DFT results

Formula  Symmetry  System  Functional  Calculated band gap [eV]
SiPtGe  Pnma  -  GGA-PBEsol  0.0
potassium gold phosphide KAu2P  I-42d  under biaxial strain of +0.75% in the (001) plane  B3LYP  2.0